DFT results

Formula	Symmetry	Theory	Onset of direct absorption at 1 per μm [eV]	Calculated onset above band gap [eV]	Onset of direct absorption at 10 per μm [eV]	Direct absorption at 589 nm [per μm]	Efficiency of an ideal solar cell 0.5 μm thick by direct absorption [%]
C6H13CdNO9	P2_1	r²SCAN+rVV10 shifted to the HSE06 gap	6.77	0.36	7.26	0.00	0.0
Cs2CrI2Cl2	Cmce	r²SCAN+U+rVV10 shifted to the HSE06 gap	3.33	0.00	3.38	0.00	2.1
Cs3SbS4·H2O	P21/c	r²SCAN+rVV10 shifted to the HSE06 gap	3.55	0.10	3.85	0.00	1.1
C2H8ONI	P-1	r²SCAN+rVV10 shifted to the HSE06 gap	5.39	0.08	5.86	0.00	0.0
Ba2LaPuO6	P2_1/c	r²SCAN shifted to the HSE06 gap	4.02	0.78	5.08	0.00	0.3
KSr2NpO5	Immm	r²SCAN shifted to the HSE06 gap	3.92	0.67	5.13	0.00	0.5
KPb2NpBr8	P2/m	r²SCAN+rVV10 shifted to the HSE06 gap	3.27	0.16	4.27	0.00	2.2
CaAlTaO5	P2_1/c	r²SCAN shifted to the HSE06 gap	5.87	0.29	6.18	0.00	0.0
C6H5Cl2NaO4S	P2_1/c	r²SCAN+rVV10 shifted to the HSE06 gap	4.79	0.00	4.85	0.00	0.0
Ni(H2PO2)2·6H2O	C2/c	r²SCAN+rVV10 shifted to the HSE06 gap	7.72	1.44	8.69	0.00	0.0
C11H16O2	P2_1	r²SCAN+rVV10 shifted to the HSE06 gap	5.37	0.01	5.57	0.00	0.0
SrZrO3	R-3	r²SCAN shifted to the HSE06 gap	6.45	0.12	6.62	0.00	0.0
C8H16O4	I4	r²SCAN+rVV10 shifted to the HSE06 gap	8.67	0.57	9.02	0.00	0.0
Pb(PF6)F	P-1	r²SCAN+rVV10 shifted to the HSE06 gap	7.39	0.18	7.73	0.00	0.0
Ba3LaTa3O12	R3m	r²SCAN shifted to the HSE06 gap	5.01	0.24	5.25	0.00	0.0
Ag2HfF6	P2_1/c	r²SCAN shifted to the HSE06 gap	5.22	0.81	7.44	0.00	0.0
Na6BrCl5	C2/m	r²SCAN shifted to the HSE06 gap	6.20	0.03	6.96	0.00	0.0
Bi6ZnO4(AsO4)4	P1	r²SCAN shifted to the HSE06 gap	4.76	0.09	5.13	0.00	0.0
LiTlTc2O8	C2/m	r²SCAN shifted to the HSE06 gap	4.03	0.26	4.20	0.00	0.0
MgSn(CO3)2	R-3	r²SCAN shifted to the HSE06 gap	5.05	0.12	5.05	0.00	0.0
C12H12N2OS	P2_1	r²SCAN+rVV10 shifted to the HSE06 gap	4.03	0.00	4.12	0.00	0.0
Li4IBrCl2	Pmn21	r²SCAN+rVV10 shifted to the HSE06 gap	6.09	0.22	6.79	0.00	0.0
Ca3Ta2O8	Cmce	r²SCAN shifted to the HSE06 gap	6.57	0.43	6.99	0.00	0.0
KAc(SO4)2	P-1	r²SCAN shifted to the HSE06 gap	8.34	0.46	8.58	0.00	0.0
ZnSnSi2O6	C2/c	r²SCAN shifted to the HSE06 gap	4.36	0.10	4.44	0.00	0.0
PbZrO4	I41/a	r²SCAN shifted to the HSE06 gap	3.00	0.03	3.71	0.00	4.3
RbGdMgSe3	Cmcm	r²SCAN+rVV10 shifted to the HSE06 gap	3.49	0.21	3.62	0.00	1.3
Cs2TiBr2F4	I4/mmm	r²SCAN+rVV10 shifted to the HSE06 gap	4.11	0.04	4.27	0.00	0.0
RbUOS2	P21/m	r²SCAN+rVV10 shifted to the HSE06 gap	3.12	0.11	4.47	0.00	1.6
B6Sb	R-3m	r²SCAN shifted to the HSE06 gap	3.58	0.66	3.87	0.00	1.1
Fr3BrF2	Immm	r²SCAN+rVV10 shifted to the HSE06 gap	5.29	0.12	6.59	0.00	0.0
CaMg2FeH8	P-3m1	r²SCAN shifted to the HSE06 gap	4.48	0.90	5.63	0.00	0.0